First-principles data

AMSET without the carriers' screening of phonons (r2SCAN's bands fitted to HSE06's, with spin-orbit coupling) gives InCu2BSe4 in I-4 a relative contribution of polar optical phonons to hole scattering in the pure crystal at 600 K of 95 %, an AMSET p-type PF_best/PF_worst at 600 K and the optimal doping for the best axis of 1.4, a p-type PF_max (AMSET, best axis, 600 K) of 25.5 μW/(cm K²), a p-type conductivity at p = 10¹⁹ cm⁻³ and 600 K (AMSET) of 27 S/cm and an AMSET carrier mobility at a p-type doping level of 10¹⁹ cm⁻³ and T = 600 K of 17 cm²/(V s).